Computed values

Formula & Symmetry & System & Method & Result & measured \\
\hline
1T-tin diselenide & P$\bar{3}$m1 & (0001) biaxial strain, ε$_∥$ = +3%, ε$_⊥$ = 0 & DFT-LDA & calculated smallest direct gap 0.382 eV & unstrained SnSe2 (CdI2 type (C6), P-3m1): smallest direct gap = 1.62 eV (direct transition, optical absorption) \\
In3Al2As5 & Imm2 & - & DFT (PBEsol) & aggregate compressional wave velocity V$_P$ 4.568 km/s; transverse acoustic velocity v$_T$ in polycrystalline form 2.510 km/s; Debye temperature derived from elastic moduli 281.7 K & - \\